O solute diffusion along the fcc-Rh Σ7 (321)/[-111] symmetric tilt GB / PBEsol (remark: the same calculation in r2SCAN missed its lab check) / relative energy of substitutional O, referenced to the most stable O state there: 0.21 eV / energy of interstitial O above the most favourable O configuration there: 0.00 eV
O diffusion along the coincidence interface of Cu(111) with bcc Ta(110), 14:10 lattice match, 10.2° rotation, strains of 3.1% and -2.7% in Ta / RPBE (remark: the same calculation in r2SCAN missed its lab check; an idealized interface) / relative energy of substitutional O, referenced to the most stable O state there: 0.84 eV / energy of interstitial O above the most favourable O configuration there: 0.00 eV